AsGa [F-43m], Al substituting for Ga at the (110) antiphase boundary, boundary with a lateral offset from the ideal structure, 0 charge state, energy at its bulk site set to zero | HSE06 on r²SCAN geometries (VASP) (remark: not checked against measurements) | site energy ΔE with a coordination shell of 1 Ga and 3 As, 0.9 Å from the central plane of the planar defect 0.247 eV | relative energy of the site adjacent to 4 arsenic atoms at a distance of 3.0 Å from the middle of the fault 0.008 eV | relative energy of the site adjacent to 4 arsenic atoms at a distance of 5.0 Å from the middle of the fault 0.003 eV
Ge [Fd-3m], Si on Ge's site at the coherent twin boundary on (111), charge 0, relative to its site in the bulk | HSE06 on r²SCAN geometries (VASP) (remark: not checked against measurements) | E$_{seg}$ (hexagonal stacking, 1.2 Å from the fault midplane) 0.010 eV | relative energy of the site with local cubic stacking at a distance of 2.1 Å from the middle of the fault -0.005 eV
CSi [P6$_{3}$mc], interstitial hydrogen atom at a (0001) fault with stacking sequence (4,1), 4H crystal, Zhdanov numbers ordered toward the Si face, Q = +1, vs. the same defect at its minimum-energy bulk position on the energetically favored side of the polar fault | HSE06 on r²SCAN geometries (VASP) (remark: not checked against measurements; uncertain by about 0.005 eV from the potential step across the fault) | site energy at 1.7 Å from the fault center toward the anion face, next to 1 C 0.056 eV | site energy at 3.5 Å from the fault center toward the anion face, next to 1 C 0.004 eV